First-principles data

Crystal	Symmetry	Functional	Remark	Formation energy from the elements [eV atom⁻¹]	experiment
PtSTe	P-6m2, No. 187	LDA	-	-0.06	-
DyFeSb3	P6_3/mmc, No. 194	PBE	-	-0.15	-
NiInSi	I4mm, No. 107	PBEsol	-	-0.03	-
CuPt-ordered In0.5Ga0.5Sb	-	SevenNet-l3i5 (machine-learned potential)	-	-0.11	-
Sn5Si6	C2/c, No. 15	PBE	doubtful: it includes the strain energy of another functional's geometry	0.35	-
Ga2AlN3	Cm, No. 8	revPBE	doubtful: it includes the strain energy of another functional's geometry	-0.76	-
CsTlF2	P4/mmm, No. 123	PBEsol	-	-2.10	-
Ba2SnPbO6	Fm-3m, No. 225	PBE	-	-1.91	-
TiTa2Si6	C222, No. 21	rSCAN	doubtful: it includes the strain energy of another functional's geometry	-0.49	-
CoFe	Imma, No. 74	PBEsol	doubtful: it includes the strain energy of another functional's geometry	0.09	-
CoPdCuIn	F-43m, No. 216	r2SCAN	doubtful: it includes the strain energy of another functional's geometry	-0.01	-
WCo2	P-3m1	PET-OMat-S (machine-learned potential)	-	0.28	-
Ga4InP4As	R3m	r2SCAN	doubtful: it includes the strain energy of another functional's geometry	-0.45	-
ordered Ge0.2Sn0.8C	R3m, No. 160	rev-vdW-DF2	-	0.95	-
Ga4NPAs2	Aem2, No. 39	PBEsol	-	-0.31	-
HfTaW2Mo2	Imm2	PET-MAD-S 1.6 (machine-learned potential)	-	-0.09	-
ordered Mg0.2Zn0.8O	Cm, No. 8	MACE-MPA-0 (machine-learned potential)	-	-1.81	-
HfZr2Al2N5	R-3m, No. 166	rSCAN	doubtful: it includes the strain energy of another functional's geometry	-1.63	-
Mg4As2S	P-6m2, No. 187	revPBE+D3(BJ)	-	-0.59	-
ordered PbS0.75Se0.25	Imma, No. 74	SCAN	doubtful: it includes the strain energy of another functional's geometry	-0.57	-
Si5C7	Cm, No. 8	LDA	doubtful: it includes the strain energy of another functional's geometry	0.42	-
ordered HgSe0.75Te0.25	Pmm2, No. 25	PBEsol+D3(BJ)	doubtful: it includes the strain energy of another functional's geometry	-0.09	-
quadruple perovskite CaMn3V4O12	-	PW91	doubtful: it includes the strain energy of another functional's geometry	-2.19	-
ordered Mg0.375Zn0.625O	Pm, No. 6	r2SCAN	-	-2.14	-
3C-SiC	F-43m	r2SCAN+D4	doubtful: it includes the strain energy of another functional's geometry	-0.38	formation enthalpy -65.3 kJ/mol, or -0.338 eV/atom (β, cubic, 298 K)
MgSnO3	R32, No. 155	vdW-DF-cx	doubtful: it includes the strain energy of another functional's geometry	-2.19	-
MgCdZnO3	P3m1, No. 156	SevenNet-0 (machine-learned potential)	-	-1.69	-
Li3Sb	Pm-3m, No. 221	PET-OMat-S (machine-learned potential)	-	-0.46	-
TaHf2VC2	Cm, No. 8	PBEsol	doubtful: it includes the strain energy of another functional's geometry	-0.55	-
BaSr2Zr3O9	P4/mmm, No. 123	r2SCAN	-	-3.62	-
Mg10TlPb	C2	revTPSS	doubtful: it includes the strain energy of another functional's geometry	-0.03	-
LaScAl2O6	Fm-3m, No. 225	PBEsol	-	-3.20	-